HSE06 run on cubic BN (space group #216), substitutional manganese impurity at the boron site, charge -1, spin 5/2, about Td symmetry, nucleus: B with 4 N at 1.50 to 1.59 Å, 2.6 Å from the atom with the most spin, mean of 12 alike (remark: in a test radical the isotropic part was over 25% off the all-electron value) finished: principal ¹¹B hyperfine coupling constant of smallest magnitude = 0.83 MHz, intermediate-magnitude principal value of A(¹¹B) = 1.08 MHz, largest-magnitude principal value of the ¹¹B hyperfine tensor = 4.75 MHz, core contribution to A_iso(¹¹B) = -0.03 MHz